DFT results

Crystal & Space group & System & Method & r²SCAN adsorption energy of C [eV] & r²SCAN adsorption energy of O [eV] & r2SCAN-calculated ΔΔE_ads(C − O) [eV] \\
\hline
Hf2Pt9Cd & P4/mmm & (113) surface, slab: large & r2SCAN & 1.46 & -0.11 & 1.577 \\